DFT results

## rutile GeO2 (P42/mnm), Fe on Ge's site, charge -1, spin 5/2, about D2h symmetry, nucleus: Ge with 6 O at 1.85 to 1.93 Å, 3.42 Å from the atom with the most spin, mean of 4 alike
DD-PBE0 on HSE06 geometries results
remark: the isotropic part lacks core polarization
⁷³Ge Fermi contact hyperfine interaction: -0.68 MHz
uniaxial part (A∥ − A_iso)/2 of the Ge-73 hyperfine tensor: -0.09 MHz

## zinc-blende SiGe (F-43m), interstitial vanadium (V, which isn't a vacancy), an ordered alloy, charge +1, spin 2, about Td symmetry, nucleus: Ge with 4 Si at 2.40 to 2.46 Å and 1 V at 2.81 Å, 2.81 Å from the atom with the most spin, mean of 6 alike
DFT-HSE06 results
remark: the ground state is unsure; a mean over unlike nuclei or directions; the isotropic part lacks core polarization
⁷³Ge Fermi contact hyperfine interaction: 1.04 MHz
uniaxial part (A∥ − A_iso)/2 of the Ge-73 hyperfine tensor: -0.96 MHz

## Ge (germanium), interstitial iron atom, at the measured lattice, charge +1, spin 3/2, about C3v symmetry, nucleus: Ge with 4 Ge at 2.43 to 2.44 Å, 4.99 Å from the atom with the most spin
DFT-HSE06 results
remark: the isotropic part lacks core polarization
⁷³Ge Fermi contact hyperfine interaction: -2.29 MHz
uniaxial part (A∥ − A_iso)/2 of the Ge-73 hyperfine tensor: -0.33 MHz